DFT results

[HSE06] Al₃AsSb₂ in I4̄m2, (100) slab, 6.4-Å-thick slab: mean NN distance = 2.559 Å, separation of the film's two opposite outermost atomic planes = 4.850 Å, minimum distance between any two atoms = 2.453 Å
[r2SCAN] ullmannite-type IrBiTe, (001) slab, 13.0-Å-thick slab: mean NN distance = 2.644 Å, separation of the film's two opposite outermost atomic planes = 11.57 Å, minimum distance between any two atoms = 2.521 Å
[r2SCAN] Ir₃Pt in R3̄m, (112̄0) slab, 6.8-Å-thick slab: mean NN distance = 2.602 Å, separation of the film's two opposite outermost atomic planes = 5.398 Å, minimum distance between any two atoms = 2.574 Å
[HSE06] GeS₂ in Fdd2, (010) slab, 9.4-Å-thick slab: mean NN distance = 2.232 Å, separation of the film's two opposite outermost atomic planes = 8.012 Å, minimum distance between any two atoms = 2.206 Å